Computed values

(101) surface of α-cristobalite SiO2 with NH2 at a coverage of 4.9 nm⁻², Si atom (in C3H9Si; bonded to 3 C, and to N of the surface) of the adsorbed product of the step N-H* + SiMe3(NMe2) → N-SiMe3* + HNMe2, adsorption density 0.61 nm⁻² by r2SCAN+rVV10 (remark: one of several forms of this termination; the surface is metastable, as it has a lower form; the product may have lower forms) -> interatomic distance between bonded Si and C atoms 1.87 angstrom, Si–N(surf) bond length 1.74 angstrom, z coordinate relative to the highest non-hydrogen atom of the slab without adsorbate 1.5 angstrom